First-principles data

FeRh2Se4 (C2/m) was studied in r2SCAN meta-GGA (remark: without scattering by spins), where its lattice thermal conductivity along a at 300 K by the Boltzmann equation in r2SCAN equals 1.74 W/(m K), its lattice thermal conductivity along b at 300 K by the Boltzmann equation in r2SCAN equals 4.04 W/(m K), its lattice thermal conductivity along c at 300 K by the Boltzmann equation in r2SCAN equals 3.41 W/(m K), its mean lattice thermal conductivity with one isotope of each element at 300 K by the Boltzmann equation in r2SCAN equals 2.98 W/(m K) and its lattice thermal conductivity in its best direction at 300 K by the Boltzmann equation in r2SCAN equals 4.04 W/(m K).

Within r2SCAN meta-GGA, AgIn3As2Se2 (P-4m2) (remark: without scattering by electrons) is found to have a lattice thermal conductivity along a at 300 K by the Boltzmann equation in r2SCAN of 2.59 W/(m K), a lattice thermal conductivity along b at 300 K by the Boltzmann equation in r2SCAN of 2.59 W/(m K), a lattice thermal conductivity along c at 300 K by the Boltzmann equation in r2SCAN of 1.20 W/(m K), a mean lattice thermal conductivity with one isotope of each element at 300 K by the Boltzmann equation in r2SCAN of 2.13 W/(m K) and a lattice thermal conductivity in its best direction at 300 K by the Boltzmann equation in r2SCAN of 2.59 W/(m K).

Ba2ZnAs2 (Ibam) was studied in r2SCAN meta-GGA, where its lattice thermal conductivity along a at 300 K by the Boltzmann equation in r2SCAN equals 1.39 W/(m K), its lattice thermal conductivity along b at 300 K by the Boltzmann equation in r2SCAN equals 1.15 W/(m K), its lattice thermal conductivity along c at 300 K by the Boltzmann equation in r2SCAN equals 1.76 W/(m K), its free path beyond which half of the heat is carried at 300 K by the Boltzmann equation in r2SCAN equals 21.6 nm, its mean lattice thermal conductivity with one isotope of each element at 300 K by the Boltzmann equation in r2SCAN equals 1.44 W/(m K) and its share of the heat-carrying phonons' scattering that is by four-phonon collisions at 300 K by the Boltzmann equation in r2SCAN equals 5.7 %.

Within r2SCAN+rVV10, Cd4TeS3 (R3m) is found to have a lattice thermal conductivity along a at 300 K by the Boltzmann equation in r2SCAN of 4.26 W/(m K), a lattice thermal conductivity along b at 300 K by the Boltzmann equation in r2SCAN of 4.26 W/(m K), a lattice thermal conductivity along c at 300 K by the Boltzmann equation in r2SCAN of 2.70 W/(m K), a free path beyond which half of the heat is carried at 300 K by the Boltzmann equation in r2SCAN of 31.4 nm, a mean lattice thermal conductivity with one isotope of each element at 300 K by the Boltzmann equation in r2SCAN of 3.82 W/(m K) and a share of the heat-carrying phonons' scattering that is by four-phonon collisions at 300 K by the Boltzmann equation in r2SCAN of 32.0 %.

Within r2SCAN meta-GGA, LuScO3 (lutetium scandate) (P63cm) is found to have a lattice thermal conductivity along a at 300 K by the Boltzmann equation in r2SCAN of 9.25 W/(m K), a lattice thermal conductivity along b at 300 K by the Boltzmann equation in r2SCAN of 9.25 W/(m K), a lattice thermal conductivity along c at 300 K by the Boltzmann equation in r2SCAN of 8.69 W/(m K), a free path beyond which half of the heat is carried at 300 K by the Boltzmann equation in r2SCAN of 59.2 nm, a mean lattice thermal conductivity with one isotope of each element at 300 K by the Boltzmann equation in r2SCAN of 9.07 W/(m K) and a share of the heat-carrying phonons' scattering that is by four-phonon collisions at 300 K by the Boltzmann equation in r2SCAN of 7.1 %. In the lab, LuScO3 (cubic sesquioxide, Ia-3) shows a thermal conductivity of 3.9 W/(m K) (single crystal, undoped).

MgSnAsP (I212121) was studied in r2SCAN meta-GGA, where its lattice thermal conductivity along a at 300 K by the Boltzmann equation in r2SCAN equals 12.85 W/(m K), its lattice thermal conductivity along b at 300 K by the Boltzmann equation in r2SCAN equals 13.41 W/(m K), its lattice thermal conductivity along c at 300 K by the Boltzmann equation in r2SCAN equals 13.89 W/(m K), its free path beyond which half of the heat is carried at 300 K by the Boltzmann equation in r2SCAN equals 218.3 nm, its mean lattice thermal conductivity with one isotope of each element at 300 K by the Boltzmann equation in r2SCAN equals 13.81 W/(m K) and its share of the heat-carrying phonons' scattering that is by four-phonon collisions at 300 K by the Boltzmann equation in r2SCAN equals 8.3 %.

Zn3Al2Se6 (R3) was studied in r2SCAN meta-GGA, where its lattice thermal conductivity along a at 300 K by the Boltzmann equation in r2SCAN equals 6.43 W/(m K), its lattice thermal conductivity along b at 300 K by the Boltzmann equation in r2SCAN equals 6.43 W/(m K), its lattice thermal conductivity along c at 300 K by the Boltzmann equation in r2SCAN equals 7.04 W/(m K), its free path beyond which half of the heat is carried at 300 K by the Boltzmann equation in r2SCAN equals 140.8 nm, its mean lattice thermal conductivity with one isotope of each element at 300 K by the Boltzmann equation in r2SCAN equals 6.76 W/(m K) and its share of the heat-carrying phonons' scattering that is by four-phonon collisions at 300 K by the Boltzmann equation in r2SCAN equals 8.3 %.

Within r2SCAN meta-GGA, In3CrO6 (R-3) (remark: without scattering by spins) is found to have a lattice thermal conductivity along a at 300 K by the Boltzmann equation in r2SCAN of 14.44 W/(m K), a lattice thermal conductivity along b at 300 K by the Boltzmann equation in r2SCAN of 14.44 W/(m K), a lattice thermal conductivity along c at 300 K by the Boltzmann equation in r2SCAN of 12.19 W/(m K), a mean lattice thermal conductivity with one isotope of each element at 300 K by the Boltzmann equation in r2SCAN of 13.71 W/(m K) and a lattice thermal conductivity in its best direction at 300 K by the Boltzmann equation in r2SCAN of 14.44 W/(m K).

In3AsS3 (Cm) was studied in r2SCAN+rVV10, where its lattice thermal conductivity along a at 300 K by the Boltzmann equation in r2SCAN equals 2.28 W/(m K), its lattice thermal conductivity along b at 300 K by the Boltzmann equation in r2SCAN equals 3.72 W/(m K), its lattice thermal conductivity along c at 300 K by the Boltzmann equation in r2SCAN equals 1.63 W/(m K), its free path beyond which half of the heat is carried at 300 K by the Boltzmann equation in r2SCAN equals 28.7 nm, its mean lattice thermal conductivity with one isotope of each element at 300 K by the Boltzmann equation in r2SCAN equals 2.48 W/(m K) and its share of the heat-carrying phonons' scattering that is by four-phonon collisions at 300 K by the Boltzmann equation in r2SCAN equals 35.0 %.

Within r2SCAN meta-GGA, Zn2SiTe4 (I-42m) is found to have a lattice thermal conductivity along a at 300 K by the Boltzmann equation in r2SCAN of 4.70 W/(m K), a lattice thermal conductivity along b at 300 K by the Boltzmann equation in r2SCAN of 4.70 W/(m K), a lattice thermal conductivity along c at 300 K by the Boltzmann equation in r2SCAN of 6.94 W/(m K), a free path beyond which half of the heat is carried at 300 K by the Boltzmann equation in r2SCAN of 112.0 nm, a mean lattice thermal conductivity with one isotope of each element at 300 K by the Boltzmann equation in r2SCAN of 5.57 W/(m K) and a share of the heat-carrying phonons' scattering that is by four-phonon collisions at 300 K by the Boltzmann equation in r2SCAN of 9.6 %.

Within r2SCAN+rVV10, CuHg2InSe4 (Cm) (remark: without scattering by electrons) is found to have a lattice thermal conductivity along a at 300 K by the Boltzmann equation in r2SCAN of 0.51 W/(m K), a lattice thermal conductivity along b at 300 K by the Boltzmann equation in r2SCAN of 0.80 W/(m K), a lattice thermal conductivity along c at 300 K by the Boltzmann equation in r2SCAN of 0.61 W/(m K), a mean lattice thermal conductivity with one isotope of each element at 300 K by the Boltzmann equation in r2SCAN of 0.62 W/(m K) and a lattice thermal conductivity in its best direction at 300 K by the Boltzmann equation in r2SCAN of 0.80 W/(m K).

Within r2SCAN meta-GGA, IrF4 (Fdd2) (remark: without scattering by spins) is found to have a lattice thermal conductivity along a at 300 K by the Boltzmann equation in r2SCAN of 5.11 W/(m K), a lattice thermal conductivity along b at 300 K by the Boltzmann equation in r2SCAN of 5.94 W/(m K), a lattice thermal conductivity along c at 300 K by the Boltzmann equation in r2SCAN of 2.53 W/(m K), a mean lattice thermal conductivity with one isotope of each element at 300 K by the Boltzmann equation in r2SCAN of 4.53 W/(m K) and a lattice thermal conductivity in its best direction at 300 K by the Boltzmann equation in r2SCAN of 5.94 W/(m K).

Within r2SCAN+rVV10, Cu2SiTe3 (Cc) is found to have a lattice thermal conductivity along a at 300 K by the Boltzmann equation in r2SCAN of 7.23 W/(m K), a lattice thermal conductivity along b at 300 K by the Boltzmann equation in r2SCAN of 6.78 W/(m K), a lattice thermal conductivity along c at 300 K by the Boltzmann equation in r2SCAN of 7.03 W/(m K), a free path beyond which half of the heat is carried at 300 K by the Boltzmann equation in r2SCAN of 152.4 nm, a mean lattice thermal conductivity with one isotope of each element at 300 K by the Boltzmann equation in r2SCAN of 7.10 W/(m K) and a share of the heat-carrying phonons' scattering that is by four-phonon collisions at 300 K by the Boltzmann equation in r2SCAN of 13.0 %.

Within r2SCAN meta-GGA, BaTi2O5 (C2) is found to have a lattice thermal conductivity along a at 300 K by the Boltzmann equation in r2SCAN of 2.71 W/(m K), a lattice thermal conductivity along b at 300 K by the Boltzmann equation in r2SCAN of 3.09 W/(m K), a lattice thermal conductivity along c at 300 K by the Boltzmann equation in r2SCAN of 2.46 W/(m K), a free path beyond which half of the heat is carried at 300 K by the Boltzmann equation in r2SCAN of 30.7 nm, a mean lattice thermal conductivity with one isotope of each element at 300 K by the Boltzmann equation in r2SCAN of 2.73 W/(m K) and a share of the heat-carrying phonons' scattering that is by four-phonon collisions at 300 K by the Boltzmann equation in r2SCAN of 10.3 %. Experiment gives it a thermal conductivity of 0.0302 W/(cm K), or 3.02 W/(m K) (328.3 K).

Zn2Sn2SbP3 (C2) was studied in r2SCAN+rVV10, where its lattice thermal conductivity along a at 300 K by the Boltzmann equation in r2SCAN equals 17.86 W/(m K), its lattice thermal conductivity along b at 300 K by the Boltzmann equation in r2SCAN equals 17.55 W/(m K), its lattice thermal conductivity along c at 300 K by the Boltzmann equation in r2SCAN equals 19.96 W/(m K), its free path beyond which half of the heat is carried at 300 K by the Boltzmann equation in r2SCAN equals 228.5 nm, its mean lattice thermal conductivity with one isotope of each element at 300 K by the Boltzmann equation in r2SCAN equals 19.73 W/(m K) and its share of the heat-carrying phonons' scattering that is by four-phonon collisions at 300 K by the Boltzmann equation in r2SCAN equals 14.1 %.

CaZnSe2 (Pmn21) was studied in r2SCAN+rVV10, where its lattice thermal conductivity along a at 300 K by the Boltzmann equation in r2SCAN equals 3.84 W/(m K), its lattice thermal conductivity along b at 300 K by the Boltzmann equation in r2SCAN equals 2.45 W/(m K), its lattice thermal conductivity along c at 300 K by the Boltzmann equation in r2SCAN equals 2.51 W/(m K), its free path beyond which half of the heat is carried at 300 K by the Boltzmann equation in r2SCAN equals 17.4 nm, its mean lattice thermal conductivity with one isotope of each element at 300 K by the Boltzmann equation in r2SCAN equals 2.98 W/(m K) and its share of the heat-carrying phonons' scattering that is by four-phonon collisions at 300 K by the Boltzmann equation in r2SCAN equals 9.0 %.